- reaction Si2H6* → 2 SiH3* on Si-terminated tetragonal WSi2(112) precovered with 14.5 Si per nm², A = 1.24 nm²: r²SCAN+rVV10//rev-vdW-DF2 (remark: not checked against measurements; the surface itself rearranges; the layer rearranges into a lower form than its reference; an adsorbed state may be short-lived; the search may have missed a lower arrangement of the layer) ΔE_rxn (species adsorbed separately) -1.69 eV
- H interstitial near the SiO2/GaN(1-100) interface, distance to interface 1 = 0.1 Å, in a-SiO2, CN(O) = 1 at q = +1, CN(Si) = 1 at q = -1: r2SCAN meta-GGA (remark: one site in one model; one charge is only metastable; the H stays a proton, with its electrons on the stack's own atoms; its depth differs with its charge; the same calculation in HSE06 missed its lab check) (+1/0) charge transition level above the VBM of GaN 2.82 eV